Simulation summary

- (100)-(2×1) Si0.5Ge0.5 with one Cl on each dimer atom, etch step (*Ge)(*Si)SiCl2 + HCl(g) → (*Si)SiCl3 + *GeH (HCl breaking the Si-Ge back bond; once the site has reacted with 1 Cl2), surface area of 1.22 nm² per cell: transition-state theory on RPBE//r2SCAN+rVV10 (remark: r2SCAN+rVV10 missed its lab check on barriers; a lower path may exist; includes the strain of a crowded layer; one random arrangement of the alloy) log10 of the rate per vacant site in s⁻¹ for barrier crossing from the gas phase, 1 Torr and 25 °C -36.4, log10 of the rate per vacant site in s⁻¹ for barrier crossing from the gas phase, 1 Torr and 250 °C -19.8, log10 of the rate per vacant site in s⁻¹ for barrier crossing from the gas phase, 1 Torr and 600 °C -10.8
- dissociation AlH2(acac)* → AlH2* + acac* on the Al/Sc-terminated Al3Sc(111) surface, acac: acetylacetonate: harmonic transition-state theory on RPBE//rev-vdW-DF2 log₁₀(k_−1/s⁻¹), reverse step, per site with θ = 1 for each reacting adsorbate, T = 300 °C 5.2, log10 of the reaction probability per gas-surface collision at 300 °C -9.7